trichromium dicarbide (Cmcm, No. 63), In on the Cr site ($\mathrm{In_{Cr}}$) (site 1 of 2), substitution level 1/18 by DFT-HSE06 -> electronic density of states near the Fermi level (within about 0.4 eV) 0.423 states/eV per atom
B2 CoGa (Pm-3m), Au substituting for Co, 1 in 16 by rev-vdW-DF2 -> electronic density of states near the Fermi level (within about 0.4 eV) 0.599 states/eV per atom, DOS spin polarization near E$_{F}$ 14.18 %, total magnetic moment per cell 4.293 μB, maximum atom-resolved spin moment 0.332 μB
Hf3Ta2NbC6 (P-1), P substituting for C (next to 3 Hf, 2 Nb and 1 Ta), 1 in 12 by rev-vdW-DF2 -> electronic density of states near the Fermi level (within about 0.4 eV) 0.299 states/eV per atom
Sc$_{5}$S$_{7}$ (C2/m, No. 12), neutral vacant Sc site ($\mathrm{Va_{Sc}}$) (site 1 of 3), 36-atom simulation cell by DFT-PBEsol -> electronic density of states near the Fermi level (within about 0.4 eV) 0.060 states/eV per atom
BaRhF6 (R-3m), O substituting for F, 16.7% O by WC -> electronic density of states near the Fermi level (within about 0.4 eV) 0.098 states/eV per atom, DOS spin polarization near E$_{F}$ -23.16 %, total magnetic moment per cell 2 μB, maximum atom-resolved spin moment 0.891 μB
CaIn$_{6}$Ga (P4/mmm, No. 123) by r2SCAN+SOC -> electronic density of states near the Fermi level (within about 0.4 eV) 0.417 states/eV per atom
ZrTaIr$_{2}$Si$_{2}$ (P2$_{1}$/m, No. 11), Al on the Si site ($\mathrm{Al_{Si}}$) (9-fold site), substitution level 1/8 by DFT-r2SCAN -> electronic density of states near the Fermi level (within about 0.4 eV) 0.471 states/eV per atom
Y$_{2}$PdAg (P4/mmm, No. 123), neutral interstitial C ($\mathrm{C_{i}}$), 32-atom simulation cell by DFT-r2SCAN -> electronic density of states near the Fermi level (within about 0.4 eV) 0.633 states/eV per atom
HfZrMoRh (F-43m, No. 216), neutral vacant Zr site ($\mathrm{Va_{Zr}}$), 32-atom simulation cell by DFT-r2SCAN -> electronic density of states near the Fermi level (within about 0.4 eV) 0.881 states/eV per atom
CaTi$_{2}$In$_{2}$Ga$_{2}$ (Imm2, No. 44) by SCAN+rVV10 -> electronic density of states near the Fermi level (within about 0.4 eV) 0.726 states/eV per atom, mixing enthalpy with respect to I4/mmm CaTi$_{2}$Ga$_{4}$ and I4/mmm CaTi$_{2}$In$_{4}$ 34.98 meV atom⁻¹
Ag$_{5}$Al (P4/mmm, No. 123), neutral vacant Ag site ($\mathrm{Va_{Ag}}$) (site 3 of 3), 24-atom simulation cell by DFT-PBEsol -> electronic density of states near the Fermi level (within about 0.4 eV) 0.298 states/eV per atom
Mo2 S1 Se7 Ti1 W1 (No. 1), two dopants in close proximity by rev-vdW-DF2 -> electronic density of states near the Fermi level (within about 0.4 eV) 0.375 states/eV per atom
Zr$_{6}$MnSi$_{2}$ (P-62m, No. 189), Bi on the Si site ($\mathrm{Bi_{Si}}$), 16.7% Bi doping by DFT-PBEsol -> electronic density of states near the Fermi level (within about 0.4 eV) 1.004 states/eV per atom
SrTiSn$_{3}$ (P6$_{3}$/mmc, No. 194), vanadium on the Ti site, substitution level 1/6 by DFT-r2SCAN -> electronic density of states near the Fermi level (within about 0.4 eV) 0.511 states/eV per atom
VMo$_{2}$TaS$_{8}$ (P-6m2, No. 187), neutral Ta self-interstitial ($\mathrm{Ta_{i}}$), 36-atom simulation cell by rVV10 -> electronic density of states near the Fermi level (within about 0.4 eV) 0.381 states/eV per atom, DOS spin polarization near E$_{F}$ -9.96 %, total magnetic moment per cell 3.27 μB, maximum atom-resolved spin moment 0.736 μB
CoPdGe$_{4}$ (R-3m, No. 166), Ga on the Co site ($\mathrm{Ga_{Co}}$), substitution level 1/4 by r2SCAN+rVV10 -> electronic density of states near the Fermi level (within about 0.4 eV) 0.363 states/eV per atom
Ca$_{3}$FeN$_{3}$ (P6$_{3}$/m, No. 176), neutral vacant Fe site ($\mathrm{Va_{Fe}}$), 28-atom simulation cell by BEEF-vdW -> electronic density of states near the Fermi level (within about 0.4 eV) 0.390 states/eV per atom, DOS spin polarization near E$_{F}$ 5.19 %, total magnetic moment per cell 1.228 μB, maximum atom-resolved spin moment 1.624 μB
Ba$_{2}$Sr$_{3}$InGa$_{5}$ (P-6m2, No. 187), Y on the Sr site ($\mathrm{Y_{Sr}}$) (14-fold site), substitution level 1/12 by DFT-PBEsol -> electronic density of states near the Fermi level (within about 0.4 eV) 0.586 states/eV per atom
Nb5Ir7 (Pmm2), Fe substituting for Ir (site 5 of 5), 1 in 14 by DFT-PBEsol -> electronic density of states near the Fermi level (within about 0.4 eV) 0.847 states/eV per atom, DOS spin polarization near E$_{F}$ -3.44 %, total magnetic moment per cell 1.515 μB, maximum atom-resolved spin moment 1.750 μB
CaMgAl$_{4}$ (F-43m, No. 216), Sr on the Ca site ($\mathrm{Sr_{Ca}}$), substitution level 1/8 by DFT-r2SCAN (remark: doubtful) -> electronic density of states near the Fermi level (within about 0.4 eV) 0.487 states/eV per atom
A15 Mo$_{3}$Sn (Pm-3n, No. 223), Ta on the Sn site ($\mathrm{Ta_{Sn}}$), substitution level 1/8 by r2SCAN+SOC -> electronic density of states near the Fermi level (within about 0.4 eV) 0.582 states/eV per atom
K3Ag2F7 (Ccce), neutral F vacancy (site 2 of 3), 24-atom cell by DFT-r2SCAN (remark: doubtful) -> electronic density of states near the Fermi level (within about 0.4 eV) 0.261 states/eV per atom
BaZnAl3 (I4mm) by DFT-r2SCAN -> electronic density of states near the Fermi level (within about 0.4 eV) 0.315 states/eV per atom
Pd$_{3}$AuBi$_{6}$Sb$_{2}$ (R-3, No. 148) by MS-B86bl -> electronic density of states near the Fermi level (within about 0.4 eV) 0.425 states/eV per atom